Relaxed structures from a DFT study of these cases:
- a Si vacancy with added H near the interface of Si3N4 on Si(001)
- a Si vacancy near the interface of Si3N4 on Si(001)

They can include metastable forms and reference structures, such as a clean host or a free molecule. Learned potentials proposed many of the starting structures, and made any amorphous part.

A periodic cell (H18N72Si162, charge +1, net moment 1 μB), relaxed in HSE06:
252
Lattice="11.5491 0 0 0 11.5491 0 0.5542 0.4135 28.1478" pbc="T T T"
N 6.851 3.525 0.034
Si 6.563 8.941 0.043
N 11.4 5.012 0.087
N 6.557 10.629 0.13
H 0.057 5.994 0.22
N 4.033 3.957 0.457
N 4.157 0.235 0.573
Si 9.7 0.44 0.826
Si 9.926 4.534 0.973
Si 9.709 8.449 0.981
Si 2.476 3.485 1.138
Si 5.629 3.807 1.213
Si 2.553 11.537 1.245
Si 2.816 7.737 1.345
Si 5.642 11.414 1.412
Si 5.209 7.836 1.559
Si 9.959 2.364 2.226
Si 2.119 5.675 2.345
Si 9.76 6.371 2.373
Si 5.879 5.81 2.514
Si 9.616 10.193 2.492
Si 5.981 1.925 2.578
Si 2.165 9.653 2.583
Si 2.268 1.83 2.704
Si 5.708 9.683 2.935
Si 8.024 2.177 3.73
Si 0.177 6.063 3.7
Si 0.199 2.163 3.79
Si 7.866 6.054 3.778
Si 0.094 9.892 3.766
Si 3.958 5.785 3.889
Si 7.813 9.854 3.962
Si 4.141 1.953 4.062
Si 3.834 9.749 4.226
Si 0.176 4.125 5.114
Si 7.916 4.093 5.13
Si 0.159 7.936 5.141
Si 0.161 0.235 5.186
Si 7.884 0.283 5.222
Si 7.844 7.894 5.246
Si 4.043 3.951 5.313
Si 3.943 7.713 5.32
Si 3.996 0.14 5.491
Si 9.821 4.081 6.521
Si 9.805 0.197 6.588
Si 2.055 4.053 6.569
Si 6.01 4.063 6.584
Si 2.013 7.861 6.613
Si 5.922 7.86 6.603
Si 9.801 7.876 6.556
Si 2.004 0.217 6.683
Si 6.003 0.205 6.677
Si 9.806 2.165 7.903
Si 9.802 5.971 7.945
Si 9.799 9.795 7.943
Si 2.03 2.167 7.979
Si 5.963 2.159 7.975
Si 2.046 5.954 7.97
Si 5.959 5.975 7.987
Si 2.059 9.785 7.971
Si 5.963 9.781 7.972
Si 3.995 2.163 9.289
Si 7.903 2.163 9.293
Si 11.677 2.166 9.336
Si 3.992 5.999 9.312
Si 7.886 5.991 9.339
Si 11.701 5.964 9.345
Si 4.009 9.797 9.303
Si 7.88 9.781 9.331
Si 11.707 9.774 9.345
Si 4 0.198 10.6
Si 7.888 0.218 10.605
Si 11.71 0.201 10.623
Si 4.005 4.082 10.664
Si 7.86 4.065 10.688
Si 11.705 4.075 10.722
Si 3.986 7.9 10.732
Si 7.889 7.889 10.752
Si 11.715 7.86 10.751
Si 5.938 0.236 11.914
Si 2.086 0.223 11.967
Si 5.913 4.042 12.04
Si 9.775 4.092 12.047
Si 9.8 11.711 11.969
Si 2.109 4.111 12.054
Si 5.926 7.86 12.086
Si 9.814 7.888 12.145
Si 2.068 7.934 12.165
Si 2.154 2.142 13.321
Si 9.788 2.098 13.259
Si 5.966 9.894 13.271
Si 5.848 2.092 13.362
Si 9.819 9.87 13.447
Si 5.943 5.904 13.483
Si 9.748 5.945 13.511
Si 2.138 5.966 13.532
Si 1.984 9.96 13.452
Si 7.852 1.948 14.531
Si 11.742 2.142 14.519
Si 4.036 10.074 14.555
Si 7.84 9.733 14.677
Si 3.952 2.143 14.848
Si 11.708 5.98 14.821
Si 7.825 5.805 14.918
Si 4.083 5.976 14.956
Si 11.638 10.001 14.985
Si 4.162 8.199 15.855
Si 11.656 3.908 16.001
Si 7.96 11.671 15.966
Si 7.923 3.653 16.07
Si 7.775 7.842 16.123
Si 11.764 7.927 16.142
Si 3.827 11.763 16.22
Si 4.136 3.955 16.435
N 11.611 11.173 16.379
Si 10.083 0.361 17.139
Si 2.295 8.55 17.13
H 9.591 9.682 17.236
Si 9.89 3.006 17.255
Si 9.737 8.182 17.331
Si 1.578 11.056 17.348
Si 1.933 4.159 17.406
Si 5.901 8.519 17.413
Si 6.003 11.688 17.383
Si 6.212 3.204 17.649
N 6.047 10.112 18.148
N 2.816 7.429 18.415
N 6.247 1.548 18.45
N 5.675 7.365 18.683
N 9.792 3.895 18.822
H 6.417 6.681 18.783
H 11.697 7.372 18.816
N 6.646 4.316 18.948
H 6.776 10.051 18.87
N 1.33 4.571 18.95
N 1.233 11.665 18.95
N 3.997 5.135 19.425
Si 4.201 6.864 19.357
Si 9.888 10.996 19.404
Si 1.457 7.544 19.459
Si 9.767 8.57 19.648
N 11.088 9.712 19.63
Si 8.227 4.008 19.661
Si 11.302 4.147 19.695
N 8.65 9.923 20.035
Si 1.062 10.315 20.116
Si 6.38 1.683 20.218
Si 5.348 4.304 20.184
Si 0.512 1.087 20.289
Si 2.451 5.042 20.285
N 1.971 8.957 20.349
N 10.389 0.705 20.387
N 0.45 2.772 20.518
N 7.806 2.583 20.61
N 5.084 2.712 20.709
H 9.756 1.394 20.777
N 1.751 6.531 20.765
N 9.233 7.669 21.017
H 3.913 10.367 20.971
N 8.427 4.985 21.071
N 4.197 7.214 21.149
H 6.061 8.658 21.092
N 10.995 4.986 21.203
N 1.255 11.482 21.407
N 5.97 0.557 21.501
Si 2.667 7.882 21.496
N 5.772 5.115 21.643
H 6.53 5.781 21.582
Si 8.302 9.158 21.6
Si 9.617 6.082 21.69
N 3.045 4.451 21.792
N 6.581 9.219 21.764
Si 11.26 3.406 21.97
Si 8.308 3.54 21.987
N 3.952 10.454 21.986
Si 4.887 1.79 22.172
Si 4.291 5.75 22.194
Si 5.682 10.584 22.329
N 3.18 1.603 22.377
N 9.794 2.722 22.353
Si 2.626 11.508 22.465
H 11.555 8.865 22.597
Si 2.517 3.141 22.809
H 11.112 11.449 22.865
N 11.304 7.98 23.022
N 2.395 8.192 23.082
N 0.834 3.03 23.156
N 8.963 9.507 23.212
N 9.336 6.361 23.423
N 8.02 3.776 23.69
N 5.45 2.021 23.822
Si 9.82 8.055 23.827
N 8.237 0.923 23.866
Si 9.13 2.384 23.896
N 4.232 5.969 23.897
Si 1.119 7.46 23.895
N 10.908 11.465 23.863
N 1.392 5.819 24.044
N 6.064 10.817 24.027
N 2.178 10.877 24.031
Si 9.234 11.048 24.186
H 4.443 7.91 24.279
N 3.083 3.545 24.352
Si 2.684 9.256 24.396
Si 6.601 0.874 24.464
H 0.623 5.31 24.472
Si 8.41 5.287 24.482
Si 2.839 5.222 24.731
N 4.312 8.807 24.733
Si 12.015 2.766 24.803
N 7.065 6.274 24.878
Si 0.788 11.542 24.866
N 10.314 2.524 25.038
Si 5.505 5.638 25.006
Si 4.459 2.789 25.062
N 1.392 8.425 25.323
Si 5.573 9.76 25.313
N 10.095 8.391 25.549
N 1.275 1.51 25.559
N 5.224 4.14 25.771
N 11.967 4.118 25.853
N 8.793 10.818 25.856
N 9.116 4.848 26.016
N 6.583 1.012 26.201
Si 10.339 3.716 26.238
N 11.863 10.707 26.215
N 3.92 1.727 26.309
N 6.988 8.823 26.288
Si 11.657 9.025 26.283
Si 6.787 7.057 26.438
Si 8.819 9.211 26.359
N 2.817 5.352 26.469
N 5.207 6.51 26.548
N 4.769 10.574 26.544
Si 5.04 0.636 27.003
Si 2.304 1.725 26.954
H 4.067 10.034 27.029
Si 8.006 11.925 27.041
Si 1.421 4.583 27.138
Si 4.441 5.065 27.057
H 10.333 3.227 27.619
Si 8.583 5.06 27.68
N 7.803 6.567 27.685
N 9.052 1.31 27.897
N 2.064 3.199 27.928
Si 11.999 11.055 27.884
N 2.031 11.896 28.014
H 7.735 2.97 28.13
H 8.392 7.299 28.07
H 2.998 8.334 28.061
N 8.842 8.986 28.066
N 11.609 9.213 28.056

A periodic cell (H18N72Si162), relaxed in HSE06:
252
Lattice="11.5491 0 0 0 11.5491 0 0.5542 0.4135 28.1478" pbc="T T T"
N 6.834 3.538 0.034
Si 6.549 8.948 0.007
N 11.384 5.037 0.116
N 6.527 10.633 0.113
H 0.021 6.023 0.248
N 4.014 3.993 0.437
N 4.13 0.243 0.544
Si 9.695 0.45 0.794
Si 9.739 8.473 0.9
Si 9.902 4.546 0.986
Si 2.465 3.495 1.129
Si 5.607 3.812 1.205
Si 2.525 11.538 1.212
Si 2.821 7.709 1.369
Si 5.611 11.409 1.391
Si 5.221 7.824 1.556
Si 9.951 2.346 2.231
Si 2.118 5.649 2.382
Si 9.769 6.376 2.385
Si 5.879 5.793 2.534
Si 9.646 10.169 2.473
Si 5.964 1.908 2.569
Si 2.166 9.64 2.581
Si 2.258 1.815 2.69
Si 5.709 9.672 2.929
Si 8.015 2.119 3.737
Si 0.169 6.006 3.742
Si 0.192 2.108 3.806
Si 7.876 6.006 3.801
Si 0.101 9.833 3.79
Si 3.965 5.731 3.922
Si 7.831 9.797 3.952
Si 4.131 1.894 4.064
Si 3.841 9.696 4.236
Si 0.165 0.173 5.22
Si 7.896 0.213 5.243
Si 0.174 4.046 5.162
Si 7.929 4.02 5.157
Si 0.163 7.871 5.187
Si 4.048 3.876 5.337
Si 7.847 7.838 5.275
Si 3.949 7.656 5.351
Si 4.002 11.629 5.51
Si 9.809 0.107 6.638
Si 2.068 3.953 6.613
Si 6.02 3.952 6.612
Si 9.82 3.964 6.585
Si 9.8 7.782 6.608
Si 2.017 0.133 6.722
Si 6.011 0.116 6.709
Si 2.025 7.773 6.66
Si 5.93 7.766 6.652
Si 9.81 2.043 8.006
Si 2.056 2.066 8.044
Si 5.981 2.057 8.038
Si 5.973 5.845 8.023
Si 2.064 5.85 8.016
Si 9.807 5.856 8.005
Si 2.075 9.694 8.018
Si 5.965 9.691 8.019
Si 9.802 9.694 8.005
Si 4.021 2.039 9.377
Si 7.892 2.017 9.412
Si 11.715 2.037 9.424
Si 4.014 5.845 9.362
Si 7.887 5.819 9.406
Si 11.722 5.82 9.401
Si 4.02 9.685 9.368
Si 7.873 9.655 9.396
Si 11.726 9.651 9.4
Si 4.026 11.615 10.704
Si 7.849 11.6 10.737
Si 11.755 11.602 10.713
Si 4.013 3.949 10.771
Si 7.888 3.916 10.829
Si 11.748 3.942 10.823
Si 4.037 7.75 10.759
Si 7.85 7.73 10.787
Si 11.747 7.718 10.795
Si 9.821 11.598 12.021
Si 9.796 7.691 12.121
Si 2.129 11.598 12.095
Si 5.906 11.559 12.116
Si 2.135 3.924 12.208
Si 5.911 3.898 12.167
Si 9.841 3.929 12.186
Si 2.139 7.674 12.181
Si 5.923 7.687 12.19
Si 9.849 1.92 13.418
Si 9.797 9.692 13.385
Si 2.146 1.94 13.504
Si 5.825 1.929 13.475
Si 5.923 9.629 13.521
Si 2.176 9.671 13.479
Si 5.904 5.765 13.632
Si 9.811 5.847 13.597
Si 2.195 5.802 13.684
Si 7.853 1.92 14.603
Si 11.733 9.331 14.629
Si 11.762 1.926 14.808
Si 7.925 9.639 14.782
Si 3.963 1.864 15.008
Si 7.857 5.761 14.966
Si 11.758 5.96 14.957
Si 4.027 9.559 14.972
Si 4.092 5.69 15.222
Si 11.623 3.875 16.043
Si 7.873 11.643 16.006
Si 7.828 3.67 16.115
Si 8.008 7.766 16.209
Si 3.932 11.441 16.374
Si 4.328 7.739 16.505
Si 0.421 7.871 16.535
Si 3.95 3.612 16.645
Si 11.854 0.783 16.913
H 9.826 9.74 17.228
Si 9.752 3.183 17.339
N 1.547 8.96 17.296
Si 9.885 8.246 17.446
Si 1.837 10.688 17.403
Si 9.593 0.705 17.484
Si 6.054 11.573 17.494
Si 6.284 8.39 17.615
Si 6.144 3.132 17.688
Si 1.651 3.388 17.675
H 1.058 6.825 17.653
N 3.653 7.531 18.106
N 0.979 1.83 18.256
N 6.308 10.029 18.261
N 6.286 1.478 18.502
Si 2.086 7.936 18.643
N 9.781 4.098 18.874
N 6.645 4.278 18.942
N 1.303 4.605 18.879
N 6.164 7.325 18.985
H 7.033 10.069 18.988
N 4.094 5.168 19.359
Si 4.582 6.845 19.39
H 6.989 7.003 19.465
Si 9.924 11.168 19.566
Si 8.214 4.098 19.681
Si 11.325 4.375 19.731
Si 9.872 8.74 19.732
N 11.187 9.923 19.705
Si 1.314 10.434 19.667
N 2.393 9.188 19.93
Si 0.598 1.498 19.994
Si 2.455 5.239 20.019
N 1.825 6.848 20.068
Si 6.42 1.727 20.241
Si 5.358 4.326 20.173
N 8.743 10.074 20.175
N 10.563 0.92 20.404
H 9.899 1.675 20.55
N 7.831 2.657 20.641
N 0.43 3.039 20.622
N 5.099 2.749 20.694
N 1.589 11.786 20.733
H 3.896 10.288 20.927
N 9.199 7.785 21.023
H 6.066 8.766 21.041
N 8.37 5.095 21.098
N 4.197 7.278 21.092
Si 2.631 7.995 21.117
N 10.978 5.211 21.248
N 6.009 0.651 21.547
Si 8.28 9.242 21.636
N 2.886 4.71 21.679
N 5.693 5.155 21.656
H 6.505 5.755 21.684
Si 9.576 6.205 21.701
N 6.559 9.307 21.747
N 3.952 10.595 21.901
Si 8.279 3.644 22.009
Si 11.225 3.609 22.017
Si 4.209 5.862 22.143
Si 4.884 1.882 22.165
Si 2.619 11.704 22.161
N 3.161 1.784 22.311
Si 5.663 10.675 22.3
N 9.778 2.888 22.394
H 11.421 8.848 22.393
Si 2.465 3.329 22.705
N 2.268 8.289 22.737
H 10.951 11.69 22.784
N 11.205 8.004 22.909
N 0.809 3.18 23.174
N 8.913 9.578 23.248
N 9.268 6.438 23.439
N 7.958 3.844 23.718
Si 1.088 7.549 23.694
N 2.047 11.02 23.696
N 5.419 2.094 23.821
Si 9.776 8.115 23.807
N 10.843 11.595 23.793
N 8.21 1.009 23.874
Si 9.104 2.475 23.906
N 4.175 6.101 23.869
N 1.355 5.932 24.025
Si 2.621 9.399 24.029
N 6.039 10.897 24.003
H 4.338 7.986 24.173
Si 9.195 11.13 24.18
N 3.088 3.675 24.258
Si 6.572 0.948 24.453
Si 8.36 5.354 24.491
H 0.574 5.464 24.475
N 4.224 8.939 24.514
Si 2.799 5.328 24.706
Si 0.768 11.646 24.723
Si 11.996 2.86 24.795
N 7.015 6.336 24.882
N 10.294 2.594 25.05
Si 4.415 2.881 25.02
Si 5.441 5.735 24.976
N 1.38 8.58 25.064
Si 5.479 9.824 25.226
N 1.276 1.584 25.5
N 10.103 8.454 25.505
N 5.18 4.228 25.743
N 11.94 4.198 25.861
N 8.789 10.874 25.855
N 9.086 4.918 26.024
Si 11.686 9.103 26.131
N 11.904 10.784 26.091
N 6.555 1.047 26.198
Si 10.315 3.79 26.238
N 3.898 1.802 26.279
N 6.964 8.867 26.269
Si 8.814 9.255 26.326
Si 6.745 7.109 26.434
N 2.781 5.411 26.458
N 5.149 6.598 26.537
N 4.702 10.619 26.485
Si 2.283 1.774 26.916
H 3.935 10.114 26.904
Si 7.973 0.406 27.037
Si 5 0.678 26.965
Si 4.409 5.13 27.041
Si 1.4 4.635 27.142
H 10.298 3.278 27.614
Si 8.547 5.097 27.687
N 7.744 6.595 27.695
Si 11.986 11.099 27.776
N 9.006 1.333 27.922
N 2.042 3.237 27.916
N 11.609 9.269 27.927
N 8.84 9.003 28.031
N 2.013 11.932 27.969
H 7.737 2.988 28.133
H 8.351 7.322 28.062
H 2.982 8.278 28.088

A periodic cell (H18N72Si162, charge -1, net moment 1 μB), relaxed in HSE06:
252
Lattice="11.5491 0 0 0 11.5491 0 0.5542 0.4135 28.1478" pbc="T T T"
N 6.839 3.535 0.036
Si 6.553 8.944 0.005
N 11.388 5.032 0.114
N 6.533 10.629 0.114
H 0.033 6.015 0.252
N 4.018 3.988 0.44
N 4.135 0.235 0.546
Si 9.7 0.447 0.792
Si 9.743 8.47 0.901
Si 9.907 4.544 0.986
Si 2.469 3.491 1.129
Si 5.611 3.81 1.207
Si 2.529 11.534 1.214
Si 2.823 7.712 1.369
Si 5.617 11.406 1.393
Si 5.223 7.825 1.556
Si 9.954 2.344 2.23
Si 2.12 5.651 2.381
Si 9.773 6.376 2.383
Si 5.881 5.794 2.534
Si 9.649 10.169 2.472
Si 5.967 1.907 2.57
Si 2.169 9.641 2.585
Si 2.26 1.813 2.69
Si 5.713 9.671 2.93
Si 8.019 2.122 3.737
Si 0.172 6.011 3.741
Si 0.194 2.11 3.806
Si 7.879 6.011 3.799
Si 0.103 9.837 3.793
Si 3.966 5.737 3.921
Si 7.834 9.802 3.955
Si 4.131 1.896 4.064
Si 3.845 9.701 4.239
Si 0.166 0.178 5.224
Si 7.897 0.219 5.245
Si 7.932 4.025 5.154
Si 0.174 4.051 5.161
Si 0.164 7.876 5.189
Si 4.045 3.881 5.332
Si 7.85 7.843 5.276
Si 3.95 7.661 5.353
Si 4.004 0.086 5.514
Si 9.809 0.116 6.642
Si 2.067 3.962 6.613
Si 6.018 3.961 6.601
Si 9.821 3.974 6.585
Si 9.802 7.79 6.612
Si 2.017 0.141 6.726
Si 6.013 0.127 6.713
Si 2.025 7.782 6.663
Si 5.931 7.773 6.652
Si 2.052 2.078 8.046
Si 5.979 2.076 8.035
Si 9.81 2.055 8.009
Si 5.971 5.847 8.016
Si 2.062 5.858 8.018
Si 9.809 5.864 8.008
Si 2.073 9.704 8.023
Si 5.966 9.699 8.02
Si 9.803 9.704 8.01
Si 7.887 2.038 9.411
Si 11.713 2.05 9.43
Si 4.02 2.058 9.375
Si 7.881 5.827 9.399
Si 11.722 5.837 9.408
Si 4.017 5.856 9.358
Si 4.021 9.695 9.369
Si 7.872 9.664 9.399
Si 11.725 9.665 9.408
Si 4.022 11.635 10.695
Si 7.84 11.621 10.727
Si 11.75 11.618 10.723
Si 7.895 3.935 10.837
Si 4.008 3.967 10.776
Si 11.746 3.958 10.829
Si 7.852 7.73 10.783
Si 11.745 7.733 10.805
Si 4.03 7.756 10.757
Si 9.799 11.616 12.016
Si 9.785 7.717 12.124
Si 2.137 11.611 12.095
Si 5.899 11.572 12.11
Si 5.911 3.914 12.166
Si 2.129 3.951 12.222
Si 9.847 3.958 12.207
Si 2.144 7.717 12.187
Si 5.921 7.699 12.182
Si 9.855 1.936 13.418
Si 9.782 9.705 13.358
Si 5.829 1.943 13.471
Si 2.143 1.957 13.499
Si 5.903 9.64 13.518
Si 2.141 9.693 13.475
Si 5.904 5.781 13.632
Si 9.835 5.883 13.623
Si 2.186 5.84 13.692
Si 7.858 1.936 14.604
Si 11.689 9.699 14.665
Si 11.765 1.946 14.815
Si 7.915 9.66 14.757
Si 3.966 1.878 15
Si 7.859 5.778 14.962
Si 11.778 6.035 15.019
Si 3.998 9.572 14.957
Si 4.087 5.711 15.22
Si 11.638 3.909 16.042
Si 7.88 11.653 16.002
Si 7.837 3.686 16.117
Si 7.975 7.789 16.196
Si 0.34 8.091 16.366
Si 3.942 11.455 16.36
Si 4.271 7.757 16.519
Si 3.953 3.621 16.639
Si 0.332 0.766 16.893
N 1.57 8.956 17.242
Si 9.77 3.191 17.331
H 9.672 9.778 17.29
Si 9.851 8.281 17.432
Si 1.859 10.674 17.383
Si 9.612 0.711 17.465
Si 6.058 11.582 17.483
Si 6.243 8.4 17.602
Si 6.15 3.139 17.685
Si 1.653 3.377 17.676
H 0.927 6.918 17.887
N 3.591 7.491 18.108
N 0.981 1.823 18.259
N 6.291 10.038 18.258
N 6.287 1.484 18.502
Si 1.978 7.844 18.621
N 9.795 4.09 18.88
N 6.657 4.276 18.95
N 1.321 4.58 18.893
N 6.129 7.327 18.966
H 7.025 10.069 18.975
N 4.102 5.15 19.379
Si 4.55 6.838 19.38
H 6.957 7 19.439
Si 9.922 11.166 19.548
Si 1.315 10.409 19.642
Si 8.228 4.09 19.681
Si 11.34 4.363 19.736
Si 9.869 8.736 19.718
N 11.179 9.92 19.675
N 2.328 9.123 19.921
Si 0.604 1.483 19.987
Si 2.466 5.202 20.046
N 1.831 6.783 20.142
Si 6.427 1.722 20.238
Si 5.374 4.323 20.182
N 8.744 10.071 20.176
N 10.568 0.905 20.405
H 9.907 1.665 20.543
N 7.84 2.648 20.644
N 0.436 3.021 20.631
N 5.112 2.745 20.704
N 1.594 11.762 20.723
H 3.893 10.243 20.927
N 9.21 7.78 21.024
N 8.38 5.087 21.1
N 4.212 7.271 21.1
Si 2.625 7.959 21.117
H 6.062 8.73 21.067
N 10.983 5.194 21.258
N 6.013 0.64 21.546
Si 8.287 9.235 21.629
N 2.914 4.671 21.7
N 5.713 5.145 21.672
H 6.509 5.767 21.68
Si 9.585 6.196 21.699
N 6.565 9.291 21.751
N 3.954 10.572 21.893
Si 8.285 3.637 22.01
Si 11.231 3.593 22.02
Si 4.221 5.849 22.143
Si 2.62 11.683 22.147
Si 4.89 1.871 22.165
N 3.168 1.76 22.318
Si 5.666 10.662 22.291
N 9.782 2.878 22.402
H 11.43 8.825 22.376
Si 2.475 3.304 22.715
N 2.28 8.276 22.744
H 10.955 11.684 22.782
N 11.213 7.995 22.913
N 0.815 3.163 23.181
N 8.918 9.572 23.248
N 9.272 6.433 23.44
N 7.963 3.837 23.723
Si 1.097 7.538 23.694
N 2.052 11.007 23.694
N 5.425 2.086 23.824
Si 9.782 8.109 23.803
N 10.848 11.589 23.792
N 8.214 1 23.877
Si 9.107 2.467 23.909
N 4.181 6.087 23.874
N 1.36 5.92 24.027
Si 2.627 9.386 24.027
N 6.038 10.889 24
H 4.344 7.976 24.175
Si 9.201 11.121 24.177
N 3.088 3.657 24.273
Si 6.575 0.938 24.45
Si 8.367 5.348 24.489
H 0.577 5.45 24.469
N 4.229 8.927 24.522
Si 2.804 5.315 24.704
Si 0.776 11.635 24.719
Si 11.999 2.847 24.798
N 7.02 6.328 24.885
Si 4.422 2.87 25.024
Si 5.447 5.723 24.977
N 10.296 2.582 25.057
N 1.386 8.567 25.068
Si 5.483 9.817 25.224
N 1.28 1.572 25.504
N 10.108 8.446 25.505
N 5.187 4.218 25.749
N 11.944 4.186 25.864
N 8.796 10.866 25.855
N 9.092 4.912 26.026
Si 11.691 9.094 26.129
N 11.91 10.775 26.089
N 6.559 1.037 26.197
Si 10.318 3.782 26.24
N 3.905 1.791 26.284
N 6.97 8.86 26.27
Si 8.82 9.248 26.325
Si 6.749 7.102 26.434
N 2.786 5.404 26.459
N 5.155 6.589 26.54
N 4.71 10.609 26.488
Si 2.288 1.766 26.916
H 3.939 10.105 26.901
Si 7.978 0.399 27.035
Si 5.006 0.668 26.967
Si 4.413 5.123 27.042
Si 1.405 4.627 27.142
H 10.3 3.275 27.618
Si 8.553 5.094 27.687
N 7.749 6.591 27.696
Si 11.99 11.093 27.773
N 9.01 1.329 27.919
N 2.047 3.23 27.916
N 11.612 9.264 27.927
N 8.844 8.999 28.031
N 2.018 11.924 27.971
H 7.74 2.985 28.135
H 8.356 7.318 28.062
H 2.985 8.285 28.088
